As measured, SiO2 (α-quartz, P3121) has a band gap of 8.9 eV. According to PBEsol, fluorite-type SiO2 (space group Fm-3m) has a computed band gap of 1.9 eV.
According to PBE, stannite CuZn2GaSe4 (space group I-42m) has a computed band gap of 0.4 eV.
According to GFN1-xTB (tight binding), SnSi11 (space group P3m1) (remark: doubtful: so small a gap may close between the k-points) has a computed band gap of 0.0 eV.
According to PBEsol, ordered SrAgAs0.5Sb0.5 (space group P-6m2) has a computed band gap of 0.0 eV.
At the LDA level, Ac2ZnSn (space group Fm-3m) (biaxially strained by +1% in the (001) plane) shows a computed band gap of 0.0 eV.
Experimentally, SrSnO3 (orthorhombic perovskite, Pnma) has a band gap of 4.27 eV (indirect). At the r2SCAN level, cubic perovskite strontium tin oxide shows a computed band gap of 1.7 eV.
At the GFN1-xTB (tight binding) level, a 2D sheet of NbWS2Se2 (+3% in-plane biaxial strain) shows a computed band gap of 0.0 eV.
At the PBE level, AuInTeSe (space group R3m) shows a computed band gap of 0.0 eV.
According to PBE, Hf2CoPtSi4 (space group Pm) (biaxially strained by +4.5% in the (001) plane) has a computed band gap of 0.0 eV.
At the GW (G₀W₀@PBE) level, cubic perovskite strontium zirconium oxide shows a computed band gap of 4.9 eV.
Experimentally, unstrained LiCl (NaCl structure, Fm-3m) has a band gap of 9.4 eV. At the HSE06@PBE level, rock-salt lithium chloride (biaxially strained by +1% in the (001) plane) shows a computed band gap of 7.7 eV.
According to r2SCAN, Si2CO2 (space group I-4m2) has a computed band gap of 3.3 eV.
According to PBE, ordered In0.5Ga0.5Se0.25Te0.75 (space group Fmm2) (+2.4% (001) biaxial strain, out-of-plane dimension fixed) (remark: doubtful: the gap is so narrow that the bands may be crossed or inverted) has a computed band gap of 0.0 eV.
Experiment gives unstrained BaTiO3 (perovskite, P4mm) a band gap of 3.3 eV (approximate). According to RPBE, tetragonal perovskite barium titanium oxide (uniaxial strain ε = -0.5% along [001]) has a computed band gap of 1.9 eV.
At the LDA+SOC level, TiPtS4 (space group P-3m1) shows a computed band gap of 0.0 eV.
When Si0.5Ge0.5 (alloy, amorphous) is measured, the optical gap is 1.45 eV (film, hydrogenated a-Si,Ge:H, about 50 at.% Ge, glow discharge, Tauc plot). At the LDA level, ordered Si0.5Ge0.5 (space group P-6m2) (biaxially strained by +1.6% in the (10-10) plane) shows a computed band gap of 0.0 eV.
According to HSE06, a sheet of WMoSe4 has a computed band gap of 1.9 eV.
According to WC, a 2D sheet of tantalum(IV) selenide (+1.5% uniaxial strain along the shortest lattice vector) has a computed band gap of 0.0 eV.
At the HSE03 level, a 2D sheet of BiInTe3 shows a computed band gap of 0.9 eV.
According to LDA, YGe2InTe5 (space group P3m1) (-3% (0001) biaxial strain, out-of-plane dimension fixed) has a computed band gap of 0.0 eV.
According to vdW-DF-cx, Ti8Si5Ge3 (space group P2/m) has a computed band gap of 0.0 eV.
According to HSE03, ScGaN2 (space group P4/mmm) (+1.6% uniaxial strain along [110], other dimensions held) has a computed band gap of 0.2 eV.
Experimentally, Mg0.5Zn0.5O (alloy) has a band gap of 4.5 eV (film, metastable solid solution). According to PBE0@PBE, ordered Mg0.5Zn0.5O (space group P3m1) has a computed band gap of 4.2 eV.
According to LDA, MnGeSSe (space group Pmn21) has a computed band gap of 0.0 eV.
According to LDA, ordered Mg0.5Cd0.25Zn0.25O (space group P4/mmm) (uniaxially strained by +2% along [110], zero transverse strain) has a computed band gap of 0.0 eV.
At the PBE level, CaAl2HfO6 (space group P4/mmm) shows a computed band gap of 2.3 eV.
At the rSCAN level, AgCu2Sn (space group P-6m2) (biaxially strained by -1.6% in the (0001) plane) shows a computed band gap of 0.0 eV.
At the HSE06@PBE level, CuAu-ordered Ga0.5Al0.5N (space group P-4m2) shows a computed band gap of 4.2 eV.
When unstrained WO3 (P21/c) is measured, the band gap is 2.6 eV. According to GW (G₀W₀@PBEsol), WO3 (space group Pm-3m) (+3% biaxial strain in the (001) plane, other dimensions held) has a computed band gap of 0.8 eV.
At the HSE06@PBE level, Ga3SeS2 (space group C2/m) shows a computed band gap of 2.0 eV.
According to PBEsol, WAl (space group Cmmm) has a computed band gap of 0.0 eV.
According to HSE06@PBE, sodium metagermanate (space group Cmc2_1) (biaxially strained by -1.5% in the (001) plane) has a computed band gap of 5.0 eV.